Relaxed structures from a DFT study of Zr on Y's site next to a vacancy of O in Y2O3 (Ia-3); on the Y site with 6 O at 2.25 to 2.33 Å

They can include metastable forms, forms that only their symmetry keeps from distorting, and reference structures, such as a clean host or a free molecule. Many lattices were held, and may come from another functional. Learned potentials proposed many of the starting structures, and made any amorphous part.

A supercell with the defect (95 O, 63 Y and 1 Zr atoms, charge -1), relaxed in r2SCAN:
159
Lattice="0 -10.6089 -10.6089 -10.6089 10.6089 0 10.6089 0 -10.6089" pbc="T T T"
O 6.786 -6.681 -20.173
O 9.54 -9.122 -19.832
O 1.359 -1.05 -19.73
Y 7.613 -5.302 -18.564
Y -2.314 0.002 -18.553
Y 5.297 -2.643 -18.243
Y -0.003 2.653 -18.228
O 9.22 -6.349 -17.396
O 3.927 -4.263 -17.409
O 1.37 1.035 -17.399
O 6.34 -6.802 -17.292
O 1.044 -3.818 -17.291
O -1.035 -1.495 -17.287
O 6.794 -3.923 -16.961
O 3.813 -1.385 -16.958
O -1.502 1.374 -16.941
Y 7.927 -7.62 -15.885
Y 0.012 -5.313 -15.906
Y 5.311 -5.325 -15.894
Y 2.659 -3.001 -15.916
Y -2.644 -2.319 -15.912
Y -0.003 0.001 -15.91
Y 5.302 -0.003 -15.915
Y 2.648 2.302 -15.913
O 3.801 -6.712 -14.869
O -1.486 -3.94 -14.87
O 9.122 -3.918 -14.859
O 1.498 -1.38 -14.873
O -3.846 1.359 -14.864
O 3.881 -9.676 -14.487
O 4.268 -3.81 -14.537
O -4.245 -1.512 -14.542
O 6.358 -1.491 -14.535
O 1.042 1.49 -14.531
O -1.043 3.81 -14.532
O 6.681 -6.34 -14.413
O 1.383 -4.256 -14.424
O -1.371 -1.054 -14.419
O 3.925 1.039 -14.414
Y 0.005 -2.657 -13.604
Y 5.193 -8.046 -13.528
Y -2.307 -5.305 -13.256
Y 3.014 -5.296 -13.26
Y -2.988 0.001 -13.259
Y 2.306 0.001 -13.261
Y 7.604 0.004 -13.261
Y -2.316 5.305 -13.268
Zr 2.492 -10.357 -13.061
Y -0.016 -7.966 -12.899
Y -5.32 -2.649 -12.939
Y 5.308 -2.644 -12.914
Y 0.004 2.656 -12.917
O -6.747 -1.056 -12.169
O 1.393 -6.363 -12.121
O -3.931 -4.261 -12.112
O 6.703 -4.231 -12.1
O 3.927 -1.029 -12.102
O -1.353 1.04 -12.109
O 1.386 4.269 -12.107
O 4.341 -6.656 -12.004
O -1.048 -3.813 -11.99
O 1.043 -1.491 -11.993
O -4.169 1.515 -11.996
O 6.33 1.494 -11.985
O 4.262 3.818 -11.99
O -1.01 6.823 -11.981
O -1.495 -6.688 -11.652
O 3.818 -3.887 -11.652
O -3.856 -1.367 -11.672
O 1.501 1.383 -11.652
O -1.479 3.939 -11.652
O 1.374 -9.243 -11.609
O 6.797 -1.368 -11.645
Y 2.758 -7.681 -10.734
Y -5.395 0.11 -10.697
Y 0.018 -5.321 -10.601
Y 5.315 -5.274 -10.597
Y -2.663 -2.978 -10.616
Y -7.973 -2.302 -10.623
Y 2.648 -2.302 -10.608
Y 0 0.001 -10.61
Y 5.292 0.001 -10.6
Y 10.568 -0.015 -10.609
Y -2.641 2.321 -10.605
Y 7.941 2.308 -10.602
Y 2.655 2.997 -10.609
Y 0.007 5.307 -10.613
Y -2.645 7.617 -10.61
O 1.494 -3.927 -9.578
O -1.494 -1.374 -9.579
O 3.796 1.374 -9.553
O -3.797 3.943 -9.557
O 1.498 6.687 -9.569
O -6.816 1.391 -9.472
O -1.51 9.22 -9.546
O -6.373 -1.483 -9.266
O 1.031 -6.817 -9.244
O -4.264 -3.811 -9.238
O 4.258 -1.496 -9.232
O -1.035 1.49 -9.232
O 1.045 3.815 -9.232
O -4.227 6.816 -9.224
O -1.381 -4.256 -9.118
O 1.373 -1.039 -9.123
O 6.671 1.043 -9.108
O -3.943 1.066 -9.14
O -6.667 4.25 -9.15
O 3.924 4.263 -9.118
O -1.366 6.342 -9.116
Y 0.007 -2.645 -8.277
Y 5.293 2.648 -8.294
Y -5.305 2.655 -8.291
Y -0.001 7.954 -8.295
Y 2.307 -5.348 -7.995
Y -7.622 -0.004 -7.953
Y -2.332 0.005 -7.972
Y -2.984 5.304 -7.955
Y 2.31 5.303 -7.953
Y 2.976 -0.028 -7.928
Y -0.006 2.655 -7.616
Y -5.293 7.944 -7.621
O -3.943 -1.039 -6.802
O 1.364 1.074 -6.784
O -1.371 4.267 -6.789
O -6.671 6.316 -6.83
O -3.912 9.547 -6.802
O 1.05 -3.876 -6.716
O -1.09 -1.476 -6.702
O -6.343 1.494 -6.658
O 4.256 1.476 -6.682
O -4.25 3.809 -6.679
O 3.849 -1.425 -6.377
O -1.5 1.38 -6.36
O -9.12 3.909 -6.346
O 1.497 3.92 -6.342
O -3.805 6.674 -6.342
Y -7.955 7.6 -5.354
Y -0.002 -5.302 -5.307
Y -2.646 -2.31 -5.309
Y 0.012 0 -5.296
Y 2.652 2.28 -5.302
Y -2.651 2.991 -5.306
Y -5.304 5.298 -5.313
Y -5.306 10.572 -5.311
O -3.815 1.378 -4.261
O -6.799 3.92 -4.262
O -1.027 3.787 -3.929
O -6.339 6.776 -3.947
O -1.348 -1.031 -3.807
O 1.139 1.389 -3.817
O -3.92 4.256 -3.811
O -9.219 6.392 -3.819
Y 0.026 -2.618 -2.977
Y -5.309 2.652 -2.998
Y -7.609 5.315 -2.665
O -1.421 1.045 -1.485
O -9.518 9.22 -1.419
O -6.802 6.687 -1.049
Y -5.307 5.311 -0.003
